First-principles data

DD-PBE0 on HSE06 geometries gives a Be-vacancy complex in cubic diamond (C) (charge -1, spin 1/2, about Cs symmetry, nucleus: C with 3 C at 1.50 to 1.51 Å, with the most spin) an isotropic ¹³C hyperfine coupling a of 217 MHz, an axial ¹³C hyperfine coupling b (A∥ = a + 2b) of 56.5 MHz and a net spin on the atom (in its Voronoi cell) of 0.520 electrons.
HSE06 predicts that S on C's site next to a vacancy of Si in 4H-SiC in P63mc (4H polytype, charge 0, spin 1, on the hexagonal site of C and the hexagonal site of Si, about Cs symmetry, nucleus: C with 3 Si at 1.83 Å, with the most spin, mean of 2 alike) has an isotropic ¹³C hyperfine coupling a of 55.9 MHz, an axial ¹³C hyperfine coupling b (A∥ = a + 2b) of 24.8 MHz, a net spin on the atom (in its Voronoi cell) of 0.564 electrons, a net s spin on the atom (in its PAW sphere) of 0.025 electrons and a net p spin on the atom (in its PAW sphere) of 0.284 electrons.